Computed values

When SnSeTe (space group #12) is calculated with DFT (PBEsol), the volume is 27.4 A^3/atom.
When LaCoGe₂ (space group #63) is calculated with SOGGA, the electronic DOS in a window of about ±0.2 eV centered on the Fermi energy is 0.606 states/eV per atom.
When a neutral missing Cu atom (v(Cu)) (next to 12 Cu) in Cu₇Al (space group #225) (in the aluminum-rich limit, using a cell of 32 atoms) is calculated with HSE06 hybrid DFT (remark: doubtful: it includes the strain energy of another functional's geometry), the formation energy is 0.80 eV.
When Cs₂NaLiTeSe (space group #24) is calculated with r2SCAN meta-GGA, the Hill-averaged shear modulus G_H is 8.50 GPa, the VRH-averaged elastic modulus E is 21.99 GPa, the maximum phonon frequency at Γ (simulation cell) is 272.5 1/cm, the ΔH_mix relative to Cs₂NaLiTe₂ (P4̄m2) and Cs₂NaLiSe₂ (P4̄m2) is 11.37 meV/atom, the Poisson's ratio ν_H in the Hill approximation is 0.293 and the polycrystalline longitudinal sound velocity is 2.711 km s⁻¹.
We ran SOGGA on a Se substitutional on As (Se(As)) in K₄Na₂AsBi (space group #187) (sublattice concentration 1/4) (remark: doubtful) and found that its net magnetic moment of the simulation cell (spin only) is 0.245 μB and its maximum site-projected spin moment is 0.005 μB.
When Ga substituting for Si (site 3 of 3) in Si4GeSn3 (space group Pmm2) (1 in 16) is calculated with DFT-LDA, the electronic DOS in a window of about ±0.4 eV centered on the Fermi energy is 0.172 states/eV per atom.
When a (100)-oriented Cs₂GeI₄ surface (space group #139) (11.6 Å slab) is calculated with HSE06 hybrid DFT, the surface energy is 0.10 J/m2.
We ran HSE12s on a Cs substitutional on Ba (Cs(Ba)) in Ba₂IrGaN (space group #123) (sublattice concentration 1/12) and found that its electronic DOS in a window of about ±0.4 eV centered on the Fermi energy is 0.522 states/eV per atom.
We ran HLE17 on CrSCl (chromium sulfide chloride) (space group #59) and found that its computed energy band gap is 0.18 eV.
We ran DFT-LDA on a neutral S vacancy (site 5 of 5) in CdS (space group R3m) (40-atom cell, S-rich) (remark: doubtful: it includes the strain energy of another functional's geometry) and found that its formation energy is 3.64 eV.
We ran r2SCAN meta-GGA on the (100) surface of LaGa2Al4 (space group Cmmm) (4.2 Å film) and found that its work function φ is 4.04 eV.
When Nb₅O₂ (space group #139) is calculated with r²SCAN+D3(BJ), the unit cell dimension a is 3.156 Å, the c lattice constant is 19.45 Å, the mass density is 8.514 g/cm3, the mean nearest-neighbour distance is 2.337 Å and the mean interatomic distance between oxygen and its 6 nearest neighbouring atoms is 2.275 Å.
We ran GW (G0W0@r²SCAN) on a Hf substitutional on Pt (Hf(Pt)) in 1T-platinum disulfide (sublattice concentration 1/9) and found that its computed widest band gap in the vicinity of the Fermi level is 1.629 eV and its computed highest occupied to lowest unoccupied eigenvalue gap is 1.629 eV. Measurements on undoped PtS2 (P-3m1) find a band gap of 0.95 eV (layer-type structure).
We ran r2SCAN meta-GGA on Zn₈AlGa (space group #12) and found that its electronic DOS in a window of about ±0.4 eV centered on the Fermi energy is 0.278 states/eV per atom and its maximum phonon frequency at Γ (simulation cell) is 317.6 1/cm.
We ran rev-vdW-DF2 on Co substituting for C (site 1 of 2) in graphite (C) (space group P63/mmc) (2.08% Co) (remark: doubtful: the moment doesn't fit the electron count, so bands are partly filled on this k-mesh) and found that its net magnetic moment of the simulation cell (spin only) is 0.794 μB and its maximum site-projected spin moment is 0.176 μB.
When a neutral missing Pb atom (v(Pb)) (site 3 of 4) in Pb₄SnZnTe₆ (space group #1) (supercell size: 36 atoms, reference: pure elements) is calculated with HSE06 hybrid DFT (remark: doubtful: it includes the strain energy of another functional's geometry), the formation energy is 1.72 eV.